Calculations on SiH3CH3* splitting into CH3* and SiH3* on the (112) facet of tetragonal MoSi2, Si-terminated, with 19.4 Mo per nm² preadsorbed (surface cell area 1.24 nm²) with r2SCAN+rVV10//rev-vdW-DF2 (remark: the same calculation in rev-vdW-DF2 missed its lab check on clean surfaces' barriers) yield an energy of the transition state relative to the gas-phase reactant of -2.05 eV.
Calculations on the reaction Ir(CH2CHCH2)3* → Ir(CH2CHCH2)2(CH2CHCH)* + H* on Ir(211) precovered with 7.7 CO per nm² (1.82 nm² cell) with r2SCAN+rVV10//rev-vdW-DF2 (remark: the same calculation in rev-vdW-DF2 missed its lab check on clean surfaces' barriers; any barrier to entering the layer is left out) yield an energy of the transition state relative to the gas-phase reactant of -2.36 eV.
Calculations on AlH(CH3)2* → AlH(CH3)* + CH3* on Al3Ti(110) with Al termination and a N(CH3)2 precoverage of 3.6 per nm² (surface cell area 1.4 nm²) with optB88-vdW//rev-vdW-DF2 (remark: the same calculation in rev-vdW-DF2 missed its lab check on clean surfaces' barriers; the saddle has no imaginary mode on a rigid slab; the layer rearranges into a higher form than its reference, and a lower one may exist; any barrier to entering the layer is left out) yield an energy of the transition state relative to the gas-phase reactant of -1.10 eV.
Calculations on the reaction Ru(tmm)(CO)3* → Ru(tmm)(CO)2* + CO* on Al-terminated RuAl(100) precovered with 14.9 Al per nm² (1.61 nm² cell, tmm: trimethylenemethane) with r2SCAN+rVV10//rev-vdW-DF2 (remark: the same calculation in rev-vdW-DF2 missed its lab check on clean surfaces' barriers; the saddle has no imaginary mode on a rigid slab; the surface itself rearranges; the layer is metastable) yield an energy of the transition state relative to the gas-phase reactant of -2.63 eV.
Calculations on HCHO(ads) → HCO(ads) + H(ads) on Mo(110) at a Br precoverage of 6.2 nm⁻² (surface cell area 1.12 nm²) with r2SCAN+rVV10//rev-vdW-DF2 (remark: the same calculation in rev-vdW-DF2 missed its lab check on clean surfaces' barriers; any barrier to entering the layer is left out) yield an energy of the transition state relative to the gas-phase reactant of -1.66 eV.
With RPBE//rev-vdW-DF2, we obtain for H2* → 2 H* on the (112) facet of tetragonal WSi2, Si-terminated and precovered with 9.6 N per nm² (surface cell area 1.24 nm²) (remark: the layer has a lower arrangement that the search missed; the surface itself rearranges; counts from the reactant's rearranged layer; the top may be too high, as its layer is in a higher form than the reactant's; may include a further rebuilding of the surface) an energy of the transition state relative to the gas-phase reactant of 1.60 eV and an energy of the transition state less that on the clean surface, both relative to the gas of 0.85 eV.
Calculations on the reaction Co(iPr-amd)2* → Co(CH3CH(CH3)NC(CH3)NC(CH3)CH3)(iPr-amd)* + H* on Co/Si-terminated CoSi(100) precovered with 14.1 Si per nm² (1.56 nm² cell, iPr-amd: N,N'-diisopropylacetamidinate) with RPBE//rev-vdW-DF2 (remark: the surface itself rearranges; DFT didn't follow the whole path; may be bound too weakly, as this method favours another spin) yield an energy of the transition state relative to the gas-phase reactant of 2.63 eV.
With optB88-vdW//rev-vdW-DF2, we obtain for the SiBr3CH3* → SiBr3* + CH3* step on the ScSi(010) slab with Sc and Si in its terminating layer (bulk axis order c < a < b) (remark: the same calculation in rev-vdW-DF2 missed its lab check; it probably has a faster way to split; only an estimate, as no saddle converged; a reactant or product has no intact minimum) an energy of the transition state relative to the gas-phase reactant of -1.73 eV.
With optB88-vdW//rev-vdW-DF2, we obtain for the reaction Cu(hfac)(cod)* → Cu(CF3C(O)CC(CF3)O)(cod)* + H* on Al-terminated θ-CuAl2(001) precovered with 13.7 H per nm² (1.83 nm² cell, cod: 1,5-cyclooctadiene, hfac: hexafluoroacetylacetonate) (remark: the same calculation in rev-vdW-DF2 missed its lab check on clean surfaces' barriers; the surface itself rearranges; the layer rearranges into a higher form than its reference, and a lower one may exist; may include a further rebuilding of the surface) an energy of the transition state relative to the gas-phase reactant of -0.51 eV.
With r2SCAN+rVV10//rev-vdW-DF2, we obtain for the HCHO* → HCO* + H* step on an Ru(0001) slab with 3.1 Me-amd per nm² already adsorbed (1.59 nm² cell, Me-amd: N,N'-dimethylacetamidinate) (remark: the same calculation in rev-vdW-DF2 missed its lab check on clean surfaces' barriers; any barrier to entering the layer is left out) an energy of the transition state relative to the gas-phase reactant of -1.35 eV.
Calculations on the reaction N2H4* → 2 NH2* on Rh(111) precovered with 1.3 hfac per nm² (1.57 nm² cell, hfac: hexafluoroacetylacetonate) with r2SCAN+rVV10//rev-vdW-DF2 (remark: the same calculation in rev-vdW-DF2 missed its lab check on clean surfaces' barriers; any barrier to entering the layer is left out; the slab's lower magnetic state isn't used) yield an energy of the transition state relative to the gas-phase reactant of -1.66 eV.
With rev-vdW-DF2, we obtain for the C54-TiSi2(111) surface step SiH3CH3(a) → SiH2CH3(a) + H(a) (Si-terminated, 10.3 CH3/nm² preadsorbed) (surface cell area 1.36 nm²) (remark: this method missed its lab check on clean surfaces' barriers; the layer has a lower arrangement that the search missed; the barrier may be too high, as the path starts above the reactants' lowest state; the surface itself rearranges; counts from the reactant's rearranged layer; may include a further rebuilding of the surface) an energy of the transition state relative to the gas-phase reactant of 2.01 eV.